NaAuCl6 [C2/m]
functional: r2SCAN+rVV10 shifted to the HSE06 gap
RI at 589 nm (vibration direction 33° from a): 1.59
refractive index n<sub>b</sub> at 589 nm: 1.95
n(589 nm) at 12° from c: 2.06

Pb2VO(AsO4)2 [P21/c]
functional: r2SCAN+U shifted to the HSE06 gap
RI at 589 nm (vibration direction 14° from a): 2.08
refractive index n<sub>b</sub> at 589 nm: 2.09
n(589 nm) at 11° from c: 2.16